First-principles data

Within r²SCAN, In₃Ba₃N₅ (space group C2/c) is found to have an elastic shear modulus of 26 GPa and a modulus of elasticity in tension of 69 GPa. Sn₃Ni₃Li₄Sb₂O₁₆ (space group Cm) was studied in r²SCAN+U, where its elastic shear modulus equals 73 GPa and its modulus of elasticity in tension equals 185 GPa.